First-principles data

Calculations on Ta4CoAs in I422 (pair: As Co) with a learned potential yield a lowest energy to swap two atoms with a machine-learned force field (MLFF-optimized cells, not reoptimized by DFT) of 0.13 eV and an E(lowest other ordering) − E(crystal) from an ML potential (ML-relaxed cells without DFT relaxation, smallest cells only unless clearly negative in another) of -28 meV atom⁻¹. With a learned potential, we obtain for Nb2VB6 in P6/mmm (pair: Nb V) a lowest energy to swap two atoms with a machine-learned force field (MLFF-optimized cells, not reoptimized by DFT) of 0.32 eV and an E(lowest other ordering) − E(crystal) from an ML potential (ML-relaxed cells without DFT relaxation, smallest cells only unless clearly negative in another) of 9 meV atom⁻¹. Calculations on CdBe4Te5 in I-4 (pair: Be Cd) with a learned potential yield a lowest energy to swap two atoms with a machine-learned force field (MLFF-optimized cells, not reoptimized by DFT) of 0.29 eV and an E(lowest other ordering) − E(crystal) from an ML potential (ML-relaxed cells without DFT relaxation, smallest cells only unless clearly negative in another) of 7 meV atom⁻¹. With a learned potential, we obtain for Y3PtAl3Ge2 in P-62m (pair: Al Ge) a lowest energy to swap two atoms with a machine-learned force field (MLFF-optimized cells, not reoptimized by DFT) of 1.29 eV and an E(lowest other ordering) − E(crystal) from an ML potential (ML-relaxed cells without DFT relaxation, smallest cells only unless clearly negative in another) of 137 meV atom⁻¹. With a learned potential, we obtain for Pt2ZnGa in P4/mmm (pair: Ga Zn) a lowest energy to swap two atoms with a machine-learned force field (MLFF-optimized cells, not reoptimized by DFT) of 0.11 eV and an E(lowest other ordering) − E(crystal) from an ML potential (ML-relaxed cells without DFT relaxation, smallest cells only unless clearly negative in another) of -4 meV atom⁻¹. With a learned potential, we obtain for SrCa2Ga2Si2 in Immm (pair: Ga Si) a lowest energy to swap two atoms with a machine-learned force field (MLFF-optimized cells, not reoptimized by DFT) of 0.22 eV and an E(lowest other ordering) − E(crystal) from an ML potential (ML-relaxed cells without DFT relaxation, smallest cells only unless clearly negative in another) of 18 meV atom⁻¹. With a learned potential, we obtain for monoclinic AlNbO4 (pair: Al Nb) a lowest energy to swap two atoms with a machine-learned force field (MLFF-optimized cells, not reoptimized by DFT) of 1.11 eV and an E(lowest other ordering) − E(crystal) from an ML potential (ML-relaxed cells without DFT relaxation, smallest cells only unless clearly negative in another) of 56 meV atom⁻¹. Calculations on Mg4CdTe5 in P3m1 (pair: Cd Mg) with a learned potential yield a lowest energy to swap two atoms with a machine-learned force field (MLFF-optimized cells, not reoptimized by DFT) of -0.01 eV and an E(lowest other ordering) − E(crystal) from an ML potential (ML-relaxed cells without DFT relaxation, smallest cells only unless clearly negative in another) of -1 meV atom⁻¹. Calculations on Na2MgIn in F-43m (pair: In Mg) with a learned potential yield a lowest energy to swap two atoms with a machine-learned force field (MLFF-optimized cells, not reoptimized by DFT) of 0.30 eV and an E(lowest other ordering) − E(crystal) from an ML potential (ML-relaxed cells without DFT relaxation, smallest cells only unless clearly negative in another) of 15 meV atom⁻¹.